Compound  Space group  Case  Method  Remark  Electron effective mass [m0]
KMg<sub>4</sub>Bi<sub>3</sub>  P4/mmm, No. 123  -  WC  doubtful  0.04
urea (CH<sub>4</sub>N<sub>2</sub>O)  P-42<sub>1</sub>m, No. 113  pressurized to 1 GPa  HISS  -  0.80
9R perovskite barium metasilicate  -  under biaxial strain of +1.5% in the (0001) plane, other dimensions fixed  SCAN  -  0.41
HfVO<sub>4</sub>  C2/m, No. 12  -  PBEsol  doubtful: the gap is so narrow that the bands may be inverted  2.47
indium orthovanadate  Cmcm, No. 63  +1% equibiaxial strain in (001)  HSE06  -  2.09
ordered Cs<sub>0.5</sub>K<sub>0.5</sub>NbO<sub>3</sub>  Amm2, No. 38  -  MS0  doubtful  0.93
LaYAl2O6  Pmma  Pmma order with 67% unlike pairs  r2SCAN  -  0.72
Ga2Al4P3Sb3  P-4m2  -1.2% biaxial strain in the (001) plane  TASK  -  0.27